Calculated properties

Experimentally, Ni3Ge (Pm-3m) has a formation enthalpy of -117 kJ/mol. Within DFT (r2SCAN), nickel germanide (Ni₃Ge) (Pmmn) is found to have a formation energy of -0.21 eV per atom.
Within Meep, on r²SCAN+rVV10 with the gap of HSE06, calcium tin telluride (Ca₄SnTe₅) (R3̄m) is found to have a wire-grid extinction ratio at 248 nm of 28.0 dB and a wire-grid transmittance at 248 nm of 47 %.
Within DFT (r2SCAN), copper gallium silicide (Cu₃₇Ga₉Si₆) (R3m) is found to have a density of 8.26 g/cm³, an energy above competing phases of 28 meV/atom, a cohesive energy of 3.87 eV/atom and a states at Fermi level of 0.16 per eV per atom.
ordered Hg₀.₅Cd₀.₅O (C2/m) was studied in r²SCAN+rVV10, where its shear modulus equals 23 GPa and its Young's modulus equals 62 GPa.
Li2GeSiO2N2 (Pmn21) was studied in hybrid DFT (HSE06), where its calculated band gap equals 2.93 eV.
KBOF₃ (P1̄) was studied in r²SCAN+rVV10, where its formation energy equals -2.79 eV per atom.
HgIn₂S₃I₂ (C2) was studied in r²SCAN+rVV10, where its formation energy equals -0.54 eV per atom.
YMg₄Nb₃ intermetallic (P4/mmm) was studied in DFT (r2SCAN), where its calculated band gap equals 0.00 eV.
Within DFT (r2SCAN), ordered Mg₀.₈Cd₀.₂Zn₃Cu₃Ag (R3̄m) is found to have a bulk modulus of 111 GPa.
Measurements on KTa0.5Nb0.5O3 (alloy) find a band gap of 3.6 eV. ordered KTa₀.₅Nb₀.₅O₃ (R3m) was studied in G0W0 with spin-orbit coupling, where its calculated band gap equals 4.02 eV.
CuVF4 (P21/c) was studied in DFT (r2SCAN), where its magnetic moment equals 0.33 μB per atom.
cadmium telluride (CdTe₃) (C2/c) (temperature: 300) was studied in Boltzmann equation in r²SCAN+rVV10, where its mean lattice thermal conductivity at 300 K by the Boltzmann equation in r2SCAN equals 0.47 W/(m K), its lattice thermal conductivity in its worst direction at 300 K by the Boltzmann equation in r2SCAN equals 0.45 W/(m K), its ratio of the best direction's lattice thermal conductivity to the worst's at 300 K by the Boltzmann equation in r2SCAN equals 1.10, its mean width of the phonons, as a share of their frequency, at 300 K by the Boltzmann equation in r2SCAN equals 3.98 % and its share of the lattice thermal conductivity that is tunnelling between modes at 300 K by the Boltzmann equation in r2SCAN equals 32.41 %.
Within r²SCAN+U, SrLaMoTcO6 (P21) is found to have a calculated Kane energy of the transition across the least direct gap of 0.25 eV, a calculated height of the onset of absorption above the band gap of 0.45 eV, a birefringence at 589 nm of 2.784 and a refractive index at 589 nm of 2.63.
The (100) facet of zirconium titanium nitride (ZrTi₂N₄) (Fd3̄m) was studied in DFT (r2SCAN), where its ionization energy equals 5.08 eV.
Within DFT (r2SCAN), C14 Ta₂Ni₃Si is found to have a mean ε2 of the transitions between bands from 800 to 2500 nm of 41.9, a mean absorption of a small sphere in water from 700 to 1350 nm of 3.8 μm² per μm³ and a mean absorption of a small sphere in water from 400 to 700 nm of 13.1 μm² per μm³.
Within DFT (r2SCAN), the (116) facet of strontium nickel phosphide (SrNi₂P₂) (I4/mmm) (non-spin-polarized) is found to have a work function of 3.47 eV.
Within DFT (r2SCAN), lanthanum nickel carbide (LaNiC) (P4₂/mmc) is found to have a density of 6.71 g/cm³, an energy above competing phases of -17 meV/atom, a cohesive energy of 5.73 eV/atom and a states at Fermi level of 0.37 per eV per atom.
Within AMSET without the carriers' screening of phonons (r²SCAN's bands fitted to HSE06's, with spin-orbit coupling), indium rhodium sulfide (InRh₃S₆) (I4₁/amd) (temperature: 900, bands: hse06, carriers: holes, doping: 19) is found to have a Seebeck coefficient with 10¹⁹ holes per cm³ at 900 K by AMSET of 556 μV/K, a peak power factor with holes at 900 K by AMSET of 8.0 μW/(cm K²), a peak power factor with holes at 900 K by AMSET along the best axis of 9.2 μW/(cm K²), a ratio of the best axis's peak power factor with holes at 900 K by AMSET to the worst axis's at that doping of 1.6 and a peak figure of merit with holes at 900 K for an assumed lattice of 0.58.
radium hafnium oxide (RaHfO₃) (Pm3̄m) was studied in hybrid DFT (HSE06), where its calculated band gap equals 5.21 eV.
Within r²SCAN+rVV10, Be5Te4Se (Imm2) is found to have a formation energy of -0.54 eV per atom.
AlSi₂C₂N (R3m) (temperature: 300) was studied in DFT (r2SCAN), where its lattice thermal conductivity in its best direction at 300 K by the Boltzmann equation in r2SCAN equals 318.01 W/(m K), its mean lattice thermal conductivity with one isotope of each element at 300 K by the Boltzmann equation in r2SCAN equals 297.85 W/(m K), its share of the heat-carrying phonons' scattering that is by four-phonon collisions at 300 K by the Boltzmann equation in r2SCAN equals 1.3 %, its free path beyond which half of the heat is carried at 300 K by the Boltzmann equation in r2SCAN equals 454.9 nm, its lattice thermal conductivity along a at 300 K by the Boltzmann equation in r2SCAN equals 318.01 W/(m K) and its lattice thermal conductivity along b at 300 K by the Boltzmann equation in r2SCAN equals 318.01 W/(m K).
ZnReO3 (R32) was studied in hybrid DFT (HSE06), where its calculated least direct gap equals 2.75 eV.
pyrite-type zinc disulfide was studied in DFT (r2SCAN), where its volume equals 17.6 Å³ per atom.
MgMnB₂O₅ (P1̄) was studied in hybrid DFT (HSE06), where its free path beyond which half of the heat is carried at 300 K by the Boltzmann equation in HSE06 equals 22.9 nm and its share of the heat-carrying phonons' scattering that is by four-phonon collisions at 300 K by the Boltzmann equation in HSE06 equals 10.8 %.